Crystal	Space group	Functional	Remark	Heat of formation [eV atom⁻¹]
monoclinic Se₆Sn₂Ti	C2/m	r2SCAN+rVV10	-	-0.68
rhombohedral ordered Sc₀.₈Ga₀.₂N	R3̄m	PBEsol	-	-1.67
Zr4SnC2As	P-6m2	HSE06	-	-1.05
trigonal AgF₆GaSn	P3	r2SCAN+rVV10	-	-2.36
tetragonal F₅GaK₂	P4/mmm	PET-MAD-S 1.6 (machine-learned potential)	-	-3.06
V3Al4	Immm	r2SCAN+D3(BJ)-ATM	-	-0.15
anti-Ruddlesden–Popper Bi₂Ca₄O	-	LDA	-	-1.71
chalcopyrite CdSb₂Si	-	PET-OMat-S (machine-learned potential)	-	0.08
rhombohedral In₇P₅Sb₂	R3m	PET-OMat-S (machine-learned potential)	-	-0.15
cubic CuHfMnRh	F4̄3m	HSE06	-	-0.48
monoclinic Ca₂Hf₃O₈	C2/m	LDA	doubtful: it includes the strain energy of another functional's geometry	-3.78
hexagonal barium gallate	P6₃22	r2SCAN	-	-2.43
tetragonal C₅Hf₂Si₃	I4̄m2	BEEF-vdW	-	-0.14
monoclinic Se₅Sn₂	C2/m	LDA	doubtful: it includes the strain energy of another functional's geometry	-0.10
cubic AgCo₄Nb	F4̄3m	rMS-RPBEl	doubtful	0.00
orthorhombic Ca₄O₈SiTi	Cmmm	PBEsol	-	-3.15